Simulation summary

C [Fd-3m], point defect Cu_i, neutral, 1 unpaired electron
functional: PBEsol (partly with r²SCAN force constants) + T-matrix
remark: not checked against measurements; leaves out scattering by the defect's spin or reorientation; rough, as its electronic state depends on the k-points; the force constants are rough
lowest resonant phonon-scattering frequency (sharp or broad, from the scattering phase shifts): 3.1 THz

3C-SiC, point defect As_i, charge +5
functional: HSE06 (partly with r²SCAN force constants) + T-matrix
remark: not checked against measurements; the defect's scattering is probably a little low; a charged defect's resonance can depend on the cell's size
lowest resonant phonon-scattering frequency (sharp or broad, from the scattering phase shifts): 6.8 THz